Calculated properties

[harmonic transition-state theory on r²SCAN+rVV10//rev-vdW-DF2] H-transfer step from adsorbed SiHOH to the Mo(111) surface, SiHOH* → SiOH* + H* (remark: the same calculation in rev-vdW-DF2 missed its lab check on barriers): log10 of the forward rate constant in s⁻¹ at 200 °C = 12.2, log10 of the forward rate constant in s⁻¹ at 300 °C = 12.3, log10 of the forward rate constant in s⁻¹ at 400 °C = 12.5, log10 of the reverse rate constant in s⁻¹ at 300 °C, per site at unit coverages = 9.4
[harmonic transition-state theory on r²SCAN+rVV10//rev-vdW-DF2] CH₃C(O)NCH* + O* -> CH₃C(O)NC* + OH* on Ir (111) (remark: the same calculation in rev-vdW-DF2 missed its lab check on barriers): lg(k_f/s⁻¹) at 200 °C, site-normalised, unit coverages = -2.1, lg(k_f/s⁻¹) at 300 °C, site-normalised, unit coverages = 0.7, lg(k_f/s⁻¹) at 400 °C, site-normalised, unit coverages = 2.7, log10 of the reverse rate constant in s⁻¹ at 300 °C, per site at unit coverages = 0.1
[harmonic transition-state theory on rev-vdW-DF2] RuO₃(OH)* + H* -> RuO₃* + H₂O* on Ru (101̄1) (remark: this method missed its lab check on barriers; a bond is so stretched that an adsorbate may be little more than its pieces; the saddle is only one stage's, and another may be higher; the barrier may be far too high, as the path may not begin at the reactant's lowest pose; the path may not begin at the reactant's pose; DFT didn't follow the whole path): lg(k_f/s⁻¹) at 200 °C, site-normalised, unit coverages = 1.3, lg(k_f/s⁻¹) at 300 °C, site-normalised, unit coverages = 3.4, lg(k_f/s⁻¹) at 400 °C, site-normalised, unit coverages = 4.9
[harmonic transition-state theory on r²SCAN+rVV10//rev-vdW-DF2] H-transfer step from adsorbed CCHCHCCHO to the Rh(211) surface, CCHCHCCHO* → CCHCHCCO* + H* (remark: the same calculation in rev-vdW-DF2 missed its lab check on barriers; the slab's lower magnetic state isn't used): log10 of the forward rate constant in s⁻¹ at 200 °C = 6.3, log10 of the forward rate constant in s⁻¹ at 300 °C = 7.5, log10 of the forward rate constant in s⁻¹ at 400 °C = 8.4, log10 of the reverse rate constant in s⁻¹ at 300 °C, per site at unit coverages = 5.1